Simulation summary

wurtzite gallium mononitride, germanium-on-gallium substitution next to an iron-on-gallium substitution, charge +1, spin 5/2, about Cs symmetry, nucleus: Ga with 4 N at 1.94 to 1.95 Å, 3.18 Å from the atom with the most spin, mean of 2 alike by DD-PBE0 on HSE06 geometries (remark: the sign means little, as η is near 1) -> ⁶⁹Ga quadrupolar coupling constant C$_Q$ 3.67 MHz